HgBe$_2$MgTe$_4$ in P-42m | DFT-HSE06 (remark: doubtful: the cell and its end members may not have kept one structure) | energy of mixing from Be3HgTe4 and Mg3HgTe4 in the P-43m structure 17.96 meV/atom